The recoil ejection of Mo from the surface of (100) surface of molybdenum, initially bare, with 5.1 nitrogen atoms added per square nanometer (single MD trajectory, 7.589 eV outward normal recoil of Mo (9 Mo-Mo, 2 Mo-N surface bonds, depth 0.44 Å below the top atom), cell area 0.79 nm², 0 K) was studied in r2SCAN molecular dynamics, where its rise of the Mo (at 14.81 fs) equals 0.56 Å, its rise of the Mo (at 28.15 fs) equals 1.00 Å, its rise of the Mo (at 47.8 fs) equals 1.56 Å, its rise of the Mo (at 70.25 fs) equals 2.05 Å, its rise of the Mo (at 98.32 fs) equals 2.52 Å and its rise of the Mo (at 137.62 fs) equals 3.02 Å.